Computed values

compound; space group; system; functional; remark; result; observed
alpha-Sr₂VO₄; -; Mg_V center, 1 in every 5 substituted; r2SCAN; -; "unit cell dimension a 3.827 Å; unit cell dimension c 12.60 Å; average bond length at the dopant site (6 nearest neighbors) 2.040 Å; relative variation of the volume per atom 0.875 %"; -
Sc2Te3; Fddd; (100) surface, 6.1 Å film; HSEsol; -; calculated bandgap energy 1.0 eV; -
Sr₂LaRh₄Sb₃; P4̄m2; -; PBEsol; -; mean density of states in a window of roughly ±0.4 eV centred on E_F 0.650 states/eV per atom; -
AuO; I41/a; (110) surface, 7.2 Å film; HSE06; -; CBM depth below vacuum 6.1 eV; -
HgSnBi₂; Fm3̄m; -; PBEsol; -; enthalpy of formation 0.1 eV atom⁻¹; -
CrS₂; R3m; nanosheet, 4 layers thick; LDA; doubtful; ionization potential (IP) 5.7 eV; -
LaNi₂GeN; Cmcm; -; PBEsol; -; "mean density of states in a window of roughly ±0.2 eV centred on E_F 0.578 states/eV per atom; Hill shear modulus 73.45 GPa; isotropic Young's modulus in the Voigt–Reuss–Hill (VRH) scheme 190.1 GPa; isotropic Poisson ratio (VRH) 0.294; polycrystalline longitudinal sound velocity 5.612 km/s; polycrystalline transverse sound velocity 3.031 km/s"; -
Al₂O₃; P6₃/mmc; -; HSE06; -; calculated bandgap energy 6.3 eV; Al2O3 (α (corundum), R-3c): band gap = 9.0 eV (approximate value)
BSe; R3m; nanosheet, 1L; HSE06+D3; -; CBM depth below vacuum 2.6 eV; -
lautite (CuAsS); Pnma; Mn_Cu center, 1 in every 8 substituted; PBEsol; -; "mean density of states in a window of roughly ±0.4 eV centred on E_F 0.215 states/eV per atom; spin polarization around the Fermi energy -38.73 %; net spin magnetization integrated over the cell 4.077 μB; maximum local spin moment 3.465 μB"; -
Cs₂Sr₂AsBi; P4mm; Te_Bi center, 1 in every 4 substituted; r2SCAN; -; substitution energy -0.6 eV; -
Co₄Ni₃; Immm; -; MEAM (force field); -; average volume per atom 11 A^3/atom; -
YAgS₂; -; slab model of the (001) surface, thickness ≈ 12 Å, indices referred to the ordered cell; OFR2; -; ionization potential (IP) 5.4 eV; -
Mg₂Si; Fm3̄m; Zr_Mg center, 1 in every 32 substituted; LAK; -; "calculated widest DOS gap near the Fermi level E_F 0.522 eV; calculated energy gap between occupied and unoccupied states 0.000 eV"; undoped Mg2Si (cubic, Fm-3m): band gap = 0.77 eV
Cu₂HfS₃; P2₁/m; (1 0 0) surface plane, 18.1 Å thick; HSE12s+SOC; -; CBM depth below vacuum 4.1 eV; -
SnTaO₃; C2; (1 0 0) surface plane, 5.2 Å thick; PBEsol; -; calculated direct band gap 1.342 eV; -
Rh₃Sn₄; C2/m; -; SevenNet-l3i5 (machine-learned potential); -; lowest zone-centre optic mode frequency (negative when imaginary) 57.88 1/cm; -
L10 VRh; -; (1 1 0) surface plane, 9.5 Å thick; r2SCAN; -; "avg. NN distance r_NN 2.557 Å; z_max − z_min of the slab's atomic positions 7.663 Å; shortest interatomic distance 2.485 Å"; -
Ni2CuBi4; P21/m; Li substituting for Cu, 1 in 4; WC; -; mean density of states in a window of roughly ±0.4 eV centred on E_F 0.408 states/eV per atom; -
TiNb₅; Cmmm; (1 0 0) surface plane, 9.2 Å thick; PET-MAD-S 1.6 (machine-learned potential); -; surface formation energy 2.1 J/m²; -
matlockite-type CaHCl; -; Y_Ca center, 1 in every 8 substituted; r2SCAN; -; "unit cell dimension a 3.753 Å; unit cell dimension c 7.222 Å; average bond length at the dopant site (4 nearest neighbors) 2.196 Å; relative variation of the volume per atom 1.560 %"; -
W₄Mo₅; I4/mmm; (1 1 0) surface plane, 13.3 Å thick; PBEsol; -; surface formation energy 3.3 J/m²; -
MgLaSi2; I41/amd; (110) surface, 4.5 Å film; HSE06; -; mean density of states in a window of roughly ±0.2 eV centred on E_F 0.347 states/eV per atom; -
CrPd2O6; -; neutral Cr-on-Pd antisite in a sheet, 27-atom cell; TASK; -; "net spin magnetization integrated over the cell 8 μB; maximum local spin moment 2.512 μB"; -
LaFe₂PN; Cmcm; (1 0 0) surface plane, 5.6 Å thick; r2SCAN; -; mean density of states in a window of roughly ±0.2 eV centred on E_F 0.877 states/eV per atom; -
Cd₂Sn₂P₃Sb; C2; -; r2SCAN50; -; calculated bandgap energy 2.7 eV; -
AuAg3In8; Pm-3m; (111) surface, 7.6 Å film; r2SCAN; doubtful; mean density of states in a window of roughly ±0.2 eV centred on E_F 0.265 states/eV per atom; -
ScHfTe4; P2/m; Nb substituting for Hf, 1 in 4; GAM; -; mean density of states in a window of roughly ±0.4 eV centred on E_F 0.379 states/eV per atom; -
Sr₂GeO₄; Ama2; La_Sr center (15-fold site), 1 in every 8 substituted; B3LYP; doubtful: the cell isn't fully relaxed; "calculated widest DOS gap near the Fermi level E_F 2.695 eV; calculated energy gap between occupied and unoccupied states 1.620 eV; net spin magnetization integrated over the cell 1 μB; maximum local spin moment 0.192 μB"; -
AcCd₂BiO₆; R3; N_O center (site 1 of 2), 1 in every 18 substituted; PBEsol; -; "calculated widest DOS gap near the Fermi level E_F 1.464 eV; calculated energy gap between occupied and unoccupied states 0.402 eV"; -
Co₂Pd; P6̄2m; (101̄0) surface plane, 11.7 Å thick; HSE06; doubtful: the cells may be in different spin or electronic states, so their differences needn't come from the stated change; net spin moment 1.5 μB/atom; -
CaFe₂SiP; I4mm; (1 0 0) surface plane, 7.7 Å thick; PBEsol; -; WF 3.9 eV; -